Computed values

When the (11-20) surface of KGaBr4 [R3c] (ending in half a plane of Br over half a plane of Br and K) is calculated with r2SCAN+rVV10, the surface energy per unit area is 0.13 J m-2. When samarium substituting for potassium in K<sub>3</sub>(SeO<sub>4</sub>)F [No. 140] (Wyck. 8h, x/a = 0.19, y/b = 0.69, z/c = 0) is calculated with DD-RSH-CAM (remark: further charges may be stable; 4f levels left out), the transition level ε(2+/0) measured from the VBM is 6.48 eV and the transition level ε(2+/0) measured down from the CBM is 3.11 eV. When the (10-1) surface of LaB3O6 [C2/c] (ending in 2 O over B, from the bulk band edges) is calculated with r2SCAN, the electron affinity χ is 1.45 eV. We ran r2SCAN+rVV10 on a (100)-oriented surface of C<sub>3</sub>H<sub>6</sub>MnN<sub>4</sub>O<sub>4</sub> [No. 29] (outermost layer half a layer of H, subsurface O) and found that its outward displacement of the outermost H atoms relative to the slab centre is -0.18 Å. We ran r2SCAN with HSE06 band edges on indium substituting for silicon in 3C-carborundum [No. 216] (remark: further charges may be stable) and found that its no. of unpaired electrons for defect charge 0 is 1 and its no. of unpaired electrons for defect charge -1 is 0.00. We ran r2SCAN on a (0001)-oriented surface of YAl<sub>3</sub>C<sub>3</sub> [No. 194] (outermost layer half a layer of Y, subsurface C, from the bulk band edges) and found that its electron affinity χ is 1.89 eV. When a neutral vacancy on the indium sublattice in ordered In<sub>0.75</sub>Al<sub>0.25</sub>P [No. 215] (μ_In at the In-rich limit) is calculated with r2SCAN, the formation energy without structural relaxation is 4.84 eV. When the (010) surface of SnVO(PO4) [P-1] (ending in half a plane of O over V, from the bulk band edges) is calculated with HSE06, the electron affinity χ is 3.58 eV. We ran HSE06 on a (010)-oriented surface of BaB<sub>2</sub>S<sub>4</sub> [No. 9] (outermost layer S, subsurface Ba, from the bulk band edges) and found that its electron affinity χ is 2.50 eV. We ran r2SCAN+rVV10 on a random alloy of W(Te<sub>1−x</sub>Se<sub>x</sub>)<sub>2</sub> (x = 0.8835) [No. 194] and found that its formation energy per atom is -0.54 eV/atom. When a (010)-oriented surface of SmAsS [No. 62] (outermost layer SmAsS, subsurface SmAsS) is calculated with r2SCAN, the surface energy per unit area is 1.05 J m-2. We ran HSE06 on the (001) surface of SrGeO3 [P21/c] (ending in SrO over O, from the bulk band edges) and found that its electron affinity χ is 1.23 eV. We ran HSE06 on P migration by the interstitial mechanism in MgO [Fm-3m] (rock-salt, charge -1) and found that its 3D migration energy barrier E<sub>m</sub> is 1.22 eV. When a neutral Mg vacancy in MgF2 [Pbcn] (Mg-rich) is calculated with r2SCAN, the formation energy without structural relaxation is 14.51 eV and the change in net magnetic moment is 2 μB. We ran r2SCAN with HSE06 band edges on nickel substituting for copper in Cu<sub>2</sub>CdGeTe<sub>2</sub>S<sub>2</sub> [No. 5] (in the growth limit that most favours this defect) and found that its formation energy at the VBM for charge state +1 is 0.12 eV, its formation energy at the VBM for charge state 0 is 0.67 eV and its formation energy at the VBM for charge state -1 is 1.79 eV. When a (010)-oriented surface of ordered In<sub>0.5</sub>Al<sub>0.5</sub>N [No. 33] (outermost layer N, subsurface InAl, from the bulk band edges) is calculated with HSE06, the ionisation energy is 6.36 eV. When a (110)-oriented surface of Ba<sub>3</sub>BiRuIrO<sub>9</sub> [No. 9] (outermost layer BaBi<sub>1.5</sub> (out of Ba<sub>2</sub>Bi<sub>2</sub>), subsurface O, 2 O and 2 O and, on the other side, outermost layer BaBi<sub>0.5</sub> (out of Ba<sub>2</sub>Bi<sub>2</sub>), subsurface O and 2 O) is calculated with r2SCAN, the mean specific surface energy is 0.70 J m-2 and the isotropic part of the mean tensile surface stress is 1.0 N/m. We ran HSE06 on a (100)-oriented surface of Fe(SeO<sub>3</sub>)F [No. 14] (outermost layer O, subsurface FeO, from the bulk band edges) and found that its ionisation energy is 8.46 eV. We ran r2SCAN on a (001)-oriented surface of Ti<sub>3</sub>CO<sub>2</sub> [No. 70] (outermost layer Ti<sub>2</sub>CO, subsurface Ti<sub>2</sub>CO) and found that its E<sub>vac</sub> − E<sub>F</sub> is 3.03 eV. When the (20-1) surface of RbSb2 [C2/m] (ending in Sb over Sb and Rb) is calculated with r2SCAN+rVV10, the E<sub>vac</sub> − E<sub>F</sub> is 3.93 eV. We ran r2SCAN on a dilute Se solute in rock salt zirconium(III) nitride [No. 225] (remark: it replaces N; with a chemical potential of -3.43 eV for the replaced atom) and found that its enthalpy of dissolution of the solute from its elemental form is 0.99 eV. We ran r2SCAN with HSE06 band edges on a vacancy on the magnesium sublattice in magnesium orthotellurate [No. 146] (site at 0 0 0.49, multiplicity 3, Wyckoff letter a) and found that its no. of unpaired electrons for defect charge -1 is 1 and its no. of unpaired electrons for defect charge -2 is 0.00. When a (011)-oriented surface of CaMg<sub>2</sub>Rh [No. 62] (outermost layer CaMg, subsurface Rh) is calculated with r2SCAN, the outward displacement of the outermost Mg atoms relative to the slab centre is -0.10 Å and the outward displacement of the outermost Ca atoms relative to the slab centre is -0.03 Å. We ran HSE06 on a defect pair of an arsenic antisite on the gallium site and indium substituting for gallium in gallium monoarsenide and found that its net magnetic moment of the defect with charge +2 is 0 μB, its net magnetic moment of the defect with charge +1 is 1 μB and its net magnetic moment of the defect with charge 0 is 0 μB.